Ac4Cd5In3 in P3m1
functional: r2SCAN+rVV10
mean atomic volume: 30.1 Å^3/atom

Mo4BP3 in P63/mmc
functional: PBEsol
crystallographic density D$_{x}$: 7.53 g/cc
E$_{hull}$ (compound itself excluded from the hull): 96 meV atom⁻¹
DOS at E$_{F}$: 0.43 per eV per atom

TlYNi$_{2}$O$_{7}$ in Imma, no. 74, (101) surface plane, spin polarisation off
functional: r2SCAN+U
remark: may be polar
E$_{surf}$: 1.32 J/m2

Zn$_{7}$CoTe$_{8}$ in F$\bar{4}$3m, no. 216
functional: r2SCAN+rVV10
mean atomic volume: 27.9 Å^3/atom